First-principles data

[HSE06 on r2SCAN geometries] amorphous ternary oxide containing gallium and zinc in a mole ratio of 2 to 1, O atom (neighbours Ga at 1.85 Å (which has 4 O), Ga at 1.89 Å (4 O), Ga at 1.89 Å (3 O); 3.06 Å from the defect) at an O vacancy holding one H (charge 0; as H on metal; the missing O was bonded to 3 Ga; nearest metals Ga at 1.6 Å, Ga at 2.1 Å, Ga at 2.1 Å, Zn at 3.4 Å and Ga at 3.5 Å) (remark: a learned potential made the glass; this form is never the stable one in HSE06): net s spin on the atom (in its PAW sphere) = 0.008 electrons, net p spin on the atom (in its PAW sphere) = 0.040 electrons
[r2SCAN+rVV10] Si32P4O74 model of phosphosilicate glass with one phosphorus atom per eight silicon atoms, reaction P-O + HCl → P-Cl + H-O of one molecule with one P-O bond, transition state of attack on P bonded to 4 O at one representative 1.57 Å bond, leaving O bonded to 1 P and 1 Si, 134° bond angle at that O (remark: the glass is a bond-switching model): Bader charge of the attacked P = 3.33 e, Bader charge of the leaving O = -1.42 e, Bader charge of the molecule's Cl = -0.51 e, Bader charge of the transferred H = 0.67 e
[ωB97M-V//ωB97X-D3(BJ)] gaseous LaCl2(OMe), name: dichloro(methoxo)lanthanum: La 6s share of the extra electron's orbital in the relaxed anion = 46 %, La 5d share of the extra electron's orbital in the relaxed anion = 33 %, share of the extra electron's orbital in the relaxed anion that lies outside the free atoms' occupied shells = 19 %, root-mean-square radius of the extra electron's orbital in the relaxed anion = 2.6 Å
[HISS] Al replacing Ga near the interface of an amorphous Al2O3 layer on amorphous InGaZnO4, in the amorphous InGaZnO4, 2.2 Å away from interface 1 (remark: one site in one model; shallow levels aren't counted; includes a wider rearrangement of the stack): stable charge with the Fermi level at the VBM of amorphous InGaZnO4 = 2 e, stable charge with the Fermi level at the CBM of amorphous InGaZnO4 = 0.00 e